Si3CGe2 (No. 156), neutral C-site vacancy (V_C), 24-atom simulation cell by DFT-PBE → mean density of states in a window of roughly ±0.4 eV centred on EF 0.201 states/eV per atom
In3Ag2 (No. 164) by DFT (LDA) (remark: doubtful: it includes the strain energy of another functional's geometry) → formation energy 0.01 eV/atom
MoW2S5Se, neutral antisite S on the W sublattice (S_W) (next to 5 S and 1 Se) in a sheet, 27-atom simulation cell by DFT-PBE (remark: doubtful) → electron affinity 4.86 eV
AlBN2 (No. 8) by DFT-PBEsol → lattice constant a 5.648 Å, length of lattice vector b 2.714 Å, c 4.829 Å, crystallographic density Dx 3.039 g/cm3, average nearest-neighbor distance 1.587 Å, average distance d_avg from Al to the 4 nearest atoms 1.862 Å
NbHfS4 (No. 164), Nb-site vanadium, 1/4 substitution by r2SCAN+rVV10 → mean density of states in a window of roughly ±0.4 eV centred on EF 0.247 states/eV per atom, degree of spin polarisation around EF 30.82 %, highest spin moment of any atom 1.847 μ_B
Mg4AsBr5 (No. 189) by DFT (r2SCAN) → crystallographic density Dx 3.295 g/cm3, average nearest-neighbor distance 2.600 Å, lattice constant a 7.812 Å, c 5.451 Å, average distance d_avg from Br to the 3 nearest atoms 2.682 Å
In4AlGa3P6As2 (Pm) by GFN1-xTB (tight binding) → formation energy referenced to the R3m phases of In2Ga2P3As and In2Al2P3As -10.64 meV/atom
Al4TeSeS2 (No. 156), neutral antisite S on the Te sublattice (S_Te), supercell size: 72 atoms, reference: pure elements by PBEsol+D3(BJ) (remark: doubtful: it includes the strain energy of another functional's geometry) → defect formation energy -1.76 eV